compound  system  method  remark  Ea from the adsorbed reactant [eV]
dissociation of adsorbed (CH3)2NNH2 to adsorbed CH3N(CH2)NH2 and H on Rh(111) with 1.9 preadsorbed acetylacetonate ligands per nm²  1.57 nm² cell, acac: acetylacetonate  r2SCAN+rVV10//rev-vdW-DF2  the same calculation in rev-vdW-DF2 missed its lab check on clean surfaces' barriers; the barrier may be too high, as the path starts above the reactants' lowest state; the slab's lower magnetic state isn't used  0.84